{"formula": "ScTiMn4", "sg": "No. 216", "case": "parallel spins", "xc": "PBEsol", "total magnetic moment per atom [μB per atom]": 0.26}